Simulation summary

According to PBEsol, the (100) surface of BaLaFeO4 (I4mm) (3.8 Å film) has an ionization potential (IP) of 3.8 eV.
According to PBEsol+DMFT, Pd3Ag2Sn (P2/m) has a largest local d moment surviving at long times in the paramagnet of 0.008 μB, an instantaneous d-shell moment (maximum over sites) of 0.633 μB and a quasiparticle mass enhancement of 1.016.
According to DSH, a neutral missing Au atom in MgAuF5 (P-1, #2) (28-atom host supercell) (remark: doubtful) has a calculated maximum bandgap in the neighbourhood of the Fermi energy of 5.882 eV.
At the PET-OMAD-S (machine-learned potential) level, Ag2CdSnS2Se2 (P1, #1) shows a formation energy per atom of -0.3 eV atom⁻¹.
According to mBEEF, a thin (100)-oriented layer of Fe4Ni5 (slab thickness ca. 11 Å, Miller indices {110} in the underlying cubic lattice, Ru substitution at the outermost Fe positions) has an electron work function of 4.3 eV.
At the BEEF-vdW level, Ta replacing vanadium (site 1 of 3) in V6MoRu (P4/mmm, #123) (1 of 24 replaced) shows an electronic DOS in a window of about ±0.4 eV centered on the Fermi energy of 1.056 states/eV per atom.
According to PBEsol+D3, neutral antisite Cu on the Ca sublattice in Ca2Cu2PAs (P-6m2, #187) (24-atom host supercell) has an electronic DOS in a window of about ±0.4 eV centered on the Fermi energy of 0.134 states/eV per atom.
At the PBEsol level, Mo substituting for Ga in wurtzite GaAs (P63mc) (1 in 18) shows an energy of substitution of 2.9 eV.
According to PET-OMat-S (machine-learned potential), neutral antisite Zn on the Te sublattice in Cu2ZnGeS3Te (Cm, #8) (32-atom supercell, referenced to the pure elements) has an E_f of 1.4 eV.
According to r2SCAN, RhPt4Al5(1 0 1) (P4/m, #83) (5.6 Å thick layer) has an electronic DOS in a window of about ±0.2 eV centered on the Fermi energy of 0.373 states/eV per atom.
At the PBEsol level, orthorhombic yttrium orthoferrite(0 0 1) (10.3 Å thick layer) shows a surface energy of 1.2 J/m².
According to HSE06, Mg replacing Mo in β-molybdenum diboride (R-3m, #166) (1 of 8 replaced) (remark: doubtful: it includes the strain energy of another functional's geometry) has an energy of substitution of 1.7 eV.
At the r2SCAN level, Cr replacing Ca in CaGe2O5 (P-1, #2) (1 of 4 replaced) shows an a-axis lattice constant of 5.345 Å, a b lattice parameter of 5.530 Å, a c lattice constant of 6.915 Å, a mean distance between the dopant and its 8 nearest neighbours of 2.456 Å and a ΔV/V (per-atom volumes) of -1.599 %.
At the r2SCAN level, Ba2Zn2PAsO (Cm, #8) shows a formation energy per atom of -1.4 eV atom⁻¹.
According to r2SCAN, Cd replacing In in Mg5ZnIn2 (C2/m, #12) (1 of 8 replaced) has an energy of substitution of 0.1 eV.
At the HSE12s level, ScHf2Rh4Zn(10-10) (R-3m, #166) (5.2 Å thick layer) shows a calculated energy gap of 0.0 eV.